First-principles data

[r2SCAN+rVV10] a shorted capacitor of monoclinic (P21/c) HfO2 (001) between Si-ended CoSi2(001) electrodes, 8 cation planes thick, clamped to the polar phase's lattice, twofold axis a along the polar phase's long axis, fluorite-type CoSi2 strained to fit the film, abrupt single-domain model, planes counted from an interface, mean of both sides (remark: not checked against measurements; the electrode is strained by up to 5.6%): density of states at the Fermi level in cation plane 1 = 0.0975 per eV per cation, density of states at the Fermi level in cation plane 2 = 0.00615 per eV per cation, density of states at the Fermi level in cation plane 3 = 0.00040 per eV per cation, density of states at the Fermi level in cation plane 4 = 2.7e-05 per eV per cation
[r2SCAN+rVV10] polar Pca2_1 Hf₀.₅Zr₀.₅O₂(001) slab between the (110) faces of two rhodium electrodes shorted together, 8 cation planes thick, ordered alloy, fcc Rh strained to fit the film, abrupt single-domain model, polarization counted from cubic fluorite, polarized from bottom to top, with one O vacancy in the outermost layer at the bottom interface, one per 79 Å², neutral cell, planes counted from the interface that the polarization points away from (remark: not checked against measurements): density of states at the Fermi level in cation plane 1 = 0.065 per eV per cation, density of states at the Fermi level in cation plane 2 = 0.0046 per eV per cation, density of states at the Fermi level in cation plane 3 = 0.00026 per eV per cation, density of states at the Fermi level in cation plane 4 = 1.8e-05 per eV per cation, density of states at the Fermi level in cation plane 5 = 3.1e-05 per eV per cation, density of states at the Fermi level in cation plane 6 = 0.00040 per eV per cation
[r2SCAN+rVV10] a shorted capacitor of wurtzite AlN (0001) between Ti-ended TiN(111) electrodes, 10 cation planes thick, rock-salt TiN strained to fit the film, abrupt single-domain model, planes counted from the interface that the polarization points away from (remark: not checked against measurements): density of states at the Fermi level in cation plane 1 = 0.026 per eV per cation, density of states at the Fermi level in cation plane 2 = 0.0015 per eV per cation, density of states at the Fermi level in cation plane 3 = 0.00022 per eV per cation, density of states at the Fermi level in cation plane 4 = 2e-05 per eV per cation, density of states at the Fermi level in cation plane 5 = 2e-06 per eV per cation, density of states at the Fermi level in cation plane 6 = 3.5e-06 per eV per cation
[r2SCAN+rVV10] Pt(111)/w-Ga₀.₆₇Sc₀.₃₃N(0001)/Pt(111) capacitor in short circuit, abrupt-interface single-domain slab with 8 cation planes, minority cations forming ordered zigzag chains, film lattice imposed in plane on fcc Pt, polarization directed toward higher plane numbers (remark: not checked against measurements): density of states at the Fermi level in cation plane 1 = 0.038 per eV per cation, density of states at the Fermi level in cation plane 2 = 0.0043 per eV per cation, density of states at the Fermi level in cation plane 3 = 0.00066 per eV per cation, density of states at the Fermi level in cation plane 4 = 0.00017 per eV per cation, density of states at the Fermi level in cation plane 5 = 0.00046 per eV per cation, density of states at the Fermi level in cation plane 6 = 0.0023 per eV per cation
[r2SCAN+rVV10] shorted parallel-plate capacitor made of (0001)-oriented WZ AlN and (111)-oriented, nitrogen-terminated HfN electrodes, single-domain slab with 8 cation planes, rock-salt-structured HfN strained to match it, abrupt contacts, planes indexed in the direction of the polarization (remark: not checked against measurements): density of states at the Fermi level in cation plane 1 = 0.0028 per eV per cation, density of states at the Fermi level in cation plane 2 = 0.00056 per eV per cation, density of states at the Fermi level in cation plane 3 = 6.4e-05 per eV per cation, density of states at the Fermi level in cation plane 4 = 8.1e-06 per eV per cation, density of states at the Fermi level in cation plane 5 = 5.4e-06 per eV per cation, density of states at the Fermi level in cation plane 6 = 3.1e-05 per eV per cation
[r2SCAN+rVV10] polar Pca2_1 Hf₀.₅Zr₀.₅O₂(001) slab between the (110) faces of two molybdenum electrodes shorted together, 8 cation planes thick, ordered alloy, bcc Mo strained to fit the film, abrupt single-domain model, polarization counted from cubic fluorite, with La in place of all the outermost cations and 1/2 O removed for each outermost cation at its top interface, polarized toward the top interface, planes counted from the interface that the polarization points away from (remark: not checked against measurements): density of states at the Fermi level in cation plane 1 = 0.094 per eV per cation, density of states at the Fermi level in cation plane 2 = 0.0058 per eV per cation, density of states at the Fermi level in cation plane 3 = 0.00031 per eV per cation, density of states at the Fermi level in cation plane 4 = 2.8e-05 per eV per cation, density of states at the Fermi level in cation plane 5 = 4.5e-05 per eV per cation, density of states at the Fermi level in cation plane 6 = 0.00059 per eV per cation
[r2SCAN+rVV10] a shorted capacitor of wurtzite GaN (0001) between Re(0001) electrodes, 8 cation planes thick, hcp Re strained to fit the film, abrupt single-domain model, planes counted from the interface that the polarization points away from (remark: not checked against measurements): density of states at the Fermi level in cation plane 1 = 0.026 per eV per cation, density of states at the Fermi level in cation plane 2 = 0.0020 per eV per cation, density of states at the Fermi level in cation plane 3 = 0.00026 per eV per cation, density of states at the Fermi level in cation plane 4 = 7.1e-05 per eV per cation, density of states at the Fermi level in cation plane 5 = 0.00024 per eV per cation, density of states at the Fermi level in cation plane 6 = 0.0022 per eV per cation
[r2SCAN+rVV10] Al(001)/w-AlN(0001)/Al(001) capacitor in short circuit, 8-cation-layer monodomain film, abrupt interfaces, face-centered cubic aluminum strained to match, polarization pointing from the first layer to the last (remark: not checked against measurements; an electrode reconstructed): density of states at the Fermi level in cation plane 1 = 0.0024 per eV per cation, density of states at the Fermi level in cation plane 2 = 0.00025 per eV per cation, density of states at the Fermi level in cation plane 3 = 2.9e-05 per eV per cation, density of states at the Fermi level in cation plane 4 = 7.5e-06 per eV per cation, density of states at the Fermi level in cation plane 5 = 1.8e-05 per eV per cation, density of states at the Fermi level in cation plane 6 = 0.00033 per eV per cation
[r2SCAN+rVV10] a shorted capacitor of polar (Pca21) Hf0.5Zr0.5O2 (001) between O-ended IrO2(100) electrodes, 4 cation planes thick, ordered alloy, rutile IrO2 strained to fit the film, abrupt single-domain model, polarization counted from cubic fluorite, polarity named as it started, planes counted from the interface that the polarization points away from (remark: not checked against measurements; the film distorted out of its phase): density of states at the Fermi level in cation plane 1 = 0.052 per eV per cation, density of states at the Fermi level in cation plane 2 = 0.0030 per eV per cation, density of states at the Fermi level in cation plane 3 = 0.0031 per eV per cation, density of states at the Fermi level in cation plane 4 = 0.048 per eV per cation
[r2SCAN+rVV10] polar Pca2_1 Hf₀.₅Zr₀.₅O₂(001) slab between the (110) faces of two tungsten electrodes shorted together, 8 cation planes thick, ordered alloy, bcc W strained to fit the film, abrupt single-domain model, polarization counted from cubic fluorite, polarized from bottom to top, with one O moved from the film's outermost layer into the electrode at the top interface, one per 79 Å², neutral cell, planes counted from the interface that the polarization points away from (remark: not checked against measurements): density of states at the Fermi level in cation plane 1 = 0.10 per eV per cation, density of states at the Fermi level in cation plane 2 = 0.0054 per eV per cation, density of states at the Fermi level in cation plane 3 = 0.00029 per eV per cation, density of states at the Fermi level in cation plane 4 = 2.2e-05 per eV per cation, density of states at the Fermi level in cation plane 5 = 4.3e-05 per eV per cation, density of states at the Fermi level in cation plane 6 = 0.00055 per eV per cation
[r2SCAN+rVV10] short-circuited Pt(001)/BaTiO₃(001)/Pt(001) capacitor with a tetragonal P4mm film, 13 cation planes thick, ending in BaO, fcc Pt strained to fit the film, abrupt single-domain model, planes counted from the interface that the polarization points away from (remark: not checked against measurements): density of states at the Fermi level in cation plane 1 = 0.013 per eV per cation, density of states at the Fermi level in cation plane 2 = 0.023 per eV per cation, density of states at the Fermi level in cation plane 3 = 0.00030 per eV per cation, density of states at the Fermi level in cation plane 4 = 0.0016 per eV per cation, density of states at the Fermi level in cation plane 5 = 1.1e-05 per eV per cation, density of states at the Fermi level in cation plane 6 = 0.00012 per eV per cation
[r2SCAN+rVV10] shorted metal-ferroelectric-metal structure of Pca2_1 ZrO₂(001) with Ta-terminated TaN(111) as top and bottom electrodes, 8 cation planes across the film, misfit taken up by straining the rock-salt TaN, abrupt single-domain approximation, P measured from cubic fluorite, planes indexed from the interface at the tail of P (remark: not checked against measurements; an electrode reconstructed): density of states at the Fermi level in cation plane 1 = 0.17 per eV per cation, density of states at the Fermi level in cation plane 2 = 0.0086 per eV per cation, density of states at the Fermi level in cation plane 3 = 0.00084 per eV per cation, density of states at the Fermi level in cation plane 4 = 0.00010 per eV per cation, density of states at the Fermi level in cation plane 5 = 5.6e-05 per eV per cation, density of states at the Fermi level in cation plane 6 = 0.00075 per eV per cation
[r2SCAN+rVV10] short-circuited Au(001)/BaTiO₃(001)/Au(001) capacitor with a tetragonal P4mm film, 17 cation planes thick, ending in BaO, fcc Au strained to fit the film, abrupt single-domain model, planes counted from the interface that the polarization points away from (remark: not checked against measurements): density of states at the Fermi level in cation plane 1 = 0.0082 per eV per cation, density of states at the Fermi level in cation plane 2 = 0.017 per eV per cation, density of states at the Fermi level in cation plane 3 = 0.00031 per eV per cation, density of states at the Fermi level in cation plane 4 = 0.0016 per eV per cation, density of states at the Fermi level in cation plane 5 = 1.6e-05 per eV per cation, density of states at the Fermi level in cation plane 6 = 0.00013 per eV per cation
[r2SCAN+rVV10] shorted SrRuO₃(001)/PbTiO₃(001)/SrRuO₃(001) MFM stack (tetragonal P4mm ferroelectric, RuO₂ electrode termination), 25 cation planes thick, ending in PbO, cubic perovskite SrRuO3 strained to fit the film, abrupt single-domain model, planes counted from the interface that the polarization points away from (remark: not checked against measurements): density of states at the Fermi level in cation plane 1 = 0.064 per eV per cation, density of states at the Fermi level in cation plane 2 = 0.017 per eV per cation, density of states at the Fermi level in cation plane 3 = 0.0017 per eV per cation, density of states at the Fermi level in cation plane 4 = 0.00044 per eV per cation, density of states at the Fermi level in cation plane 5 = 3.4e-05 per eV per cation, density of states at the Fermi level in cation plane 6 = 1.4e-05 per eV per cation
[r2SCAN+rVV10] shorted capacitor of wurtzite Al0.67Sc0.33N (0001) on Pt(111) and under Al(111), 8 cation planes thick, ordered alloy with zigzag chains of the rarer cation, fcc Pt and fcc Al strained to fit the film, abrupt single-domain model, polarized toward the top interface, planes counted from the interface that the polarization points away from (remark: not checked against measurements): density of states at the Fermi level in cation plane 1 = 0.023 per eV per cation, density of states at the Fermi level in cation plane 2 = 0.0040 per eV per cation, density of states at the Fermi level in cation plane 3 = 0.00044 per eV per cation, density of states at the Fermi level in cation plane 4 = 0.00010 per eV per cation, density of states at the Fermi level in cation plane 5 = 0.00011 per eV per cation, density of states at the Fermi level in cation plane 6 = 0.00057 per eV per cation
[r2SCAN+rVV10] shorted metal-ferroelectric-metal structure of Pca2_1 Hf₀.₅Zr₀.₅O₂(001) with Ti-terminated TiN(111) as top and bottom electrodes, 8 cation planes thick, ordered alloy, rock-salt TiN strained to fit the film, abrupt single-domain model, polarization counted from cubic fluorite, polarized from bottom to top, with one O vacancy between cation planes 3 and 4 from the bottom, on a site that is fourfold in the bulk, one per 79 Å², neutral cell, planes counted from the interface that the polarization points away from (remark: not checked against measurements; the film became distorted at an interface): density of states at the Fermi level in cation plane 1 = 0.24 per eV per cation, density of states at the Fermi level in cation plane 2 = 0.014 per eV per cation, density of states at the Fermi level in cation plane 3 = 0.0020 per eV per cation, density of states at the Fermi level in cation plane 4 = 0.00054 per eV per cation, density of states at the Fermi level in cation plane 5 = 0.0014 per eV per cation, density of states at the Fermi level in cation plane 6 = 0.016 per eV per cation